[r2SCAN] quartz (SiO2) [P3_221], Sn-on-Si substitution complexed with a P-on-Si substitution, q = +1: Bader charge of O (one atom 0.7 Å from the defect's centre) = -1.45 e, Bader charge of O (one atom 2.2 Å from the defect's centre) = -1.58 e, Bader charge of O (one atom 2.4 Å from the defect's centre) = -1.41 e, Bader charge of O (one atom 2.7 Å from the defect's centre) = -1.57 e, Bader charge of O (one atom 2.8 Å from the defect's centre) = -1.57 e, Bader charge of O (one atom 2.9 Å from the defect's centre) = -1.41 e